1. D1a MoNi4: PBEsol density of states within about 0.2 eV of the Fermi level 1.031 states/eV per atom, Drude plasma energy (mean over directions) 3.242 eV, Drude plasma energy (in the basal plane) 2.968 eV, Drude plasma energy (along c) 3.730 eV, resistivity times mean free path, ρλ (mean over directions) 10.41 10⁻¹⁶ Ω m², resistivity times mean free path, ρλ (in the basal plane) 11.62 10⁻¹⁶ Ω m²
2. Ti-Cu-Al compound TiCu4Al3 [I4/mmm, tetragonal]: HSE06 (remark: doubtful: it relaxed to a cell whose proportions differ from the given one's by over 8%) density of states within about 0.2 eV of the Fermi level 0.242 states/eV per atom